Computed values

Within HSE, UWB4 (Cmmm) (remark: doubtful) is found to have a maximum site-projected spin moment of 1.560 Bohr magnetons.

ordered PuSe0.25S0.75 (Pm-3m, No. 221) was studied in HSEsol, where its maximum site-projected spin moment equals 5.026 Bohr magnetons.

Ba5Co5O14 (P-3m1, No. 164) was studied in r²SCAN, where its maximum site-projected spin moment equals 2.900 Bohr magnetons.

A (110) film of MnBiO4 (about 8 Å thick (on the ordered crystal's own axes)) was studied in GGA-PBEsol, where its maximum site-projected spin moment equals 2.071 Bohr magnetons.

A slab cut parallel to the (0001) plane of EuHg3 (approx. thickness 8 Å, Cd instead of the outermost Eu) was studied in HSE, where its maximum site-projected spin moment equals 7.124 Bohr magnetons.

A neutral H interstitial in Bi2WO6 (P42/mnm) (36-atom cell) was studied in AM05 (remark: doubtful: differences from other cells or methods may come from unequal k-meshes, smearings or other settings), where its maximum site-projected spin moment equals 0.307 Bohr magnetons.

A neutral Ag-on-Cr antisite defect in Rb2AgCrCl6 (Fm-3m, No. 225) (calculated in a cell of 40 atoms) was studied in r2SCAN+rVV10, where its maximum site-projected spin moment equals 2.831 Bohr magnetons.

Within HSE12s, Rh substituting for Pt in Sr2PtH4 (I4/mmm) (1 in 5) (remark: doubtful: differences from other cells or methods may come from unequal k-meshes, smearings or other settings) is found to have a maximum site-projected spin moment of 0.307 Bohr magnetons.

CuZrI6 (C2, No. 5) was studied in DFT-LDA (remark: doubtful: the moment doesn't fit the electron count, so bands are partly filled on this k-mesh), where its maximum site-projected spin moment equals 0.237 Bohr magnetons.

Within BLYP+U, NaTbS2 (R-3m) is found to have a maximum site-projected spin moment of 5.814 Bohr magnetons.

A Sb atom occupying a S lattice site (site 3 of 4) in Cd6ZnS4Se3 (R3m, No. 160) (1 of 12 replaced) was studied in r²SCAN, where its maximum site-projected spin moment equals 0.304 Bohr magnetons.

Within WC, Lu substituting for Ag in chalcopyrite AgInS2 (I-42d) (25% Lu) is found to have a maximum site-projected spin moment of 0.002 Bohr magnetons.

A N atom occupying an O lattice site in Rb3WO3F3 (R3, No. 146) (1 of 9 replaced) was studied in GGA-PBEsol (remark: doubtful: differences from other cells or methods may come from unequal k-meshes, smearings or other settings), where its maximum site-projected spin moment equals 0.548 Bohr magnetons.

CuSiO3 (P21/m) was studied in LDA+U (remark: not the ground state), where its maximum site-projected spin moment equals 0.675 Bohr magnetons.

Within r²SCAN, the (100) K2RuCl4Br2 surface (I4/mmm, No. 139) (film 10.4 angstroms in thickness) is found to have a maximum site-projected spin moment of 1.463 Bohr magnetons.

Within BLYP, CuHgF5 (P-1, No. 2) is found to have a maximum site-projected spin moment of 0.820 Bohr magnetons.

K2RuF2Cl4 (C2/m, No. 12) was studied in r²SCAN, where its maximum site-projected spin moment equals 1.298 Bohr magnetons.

Within GGA-PBEsol, VTl2F4 (I4/mmm, No. 139) (remark: doubtful) is found to have a maximum site-projected spin moment of 2.315 Bohr magnetons.

the (0001) MgMn2F6 surface (R-3, No. 148) (film 10.1 angstroms in thickness) was studied in HSE, where its maximum site-projected spin moment equals 4.485 Bohr magnetons.

Within HSE03, MnBe3Se4 (P-43m, No. 215) (remark: not the ground state) is found to have a maximum site-projected spin moment of 4.426 Bohr magnetons.

A slab cut parallel to the (001) plane of HfVO4 (~10 Å thick ({110} of the parent tetragonal lattice), outermost O replaced by Se) was studied in r²SCAN, where its maximum site-projected spin moment equals 1.767 Bohr magnetons.

Within MS-PBEl, MnZnCr3AlSe8 (R3m, No. 160) is found to have a maximum site-projected spin moment of 4.351 Bohr magnetons.

The (100) surface of FeSO4 (Pmn21) (5.9 Å film) was studied in GAM (remark: not the ground state), where its maximum site-projected spin moment equals 3.619 Bohr magnetons.

CaNi2RuO6 (R3) was studied in HSE (remark: doubtful), where its maximum site-projected spin moment equals 2.093 Bohr magnetons.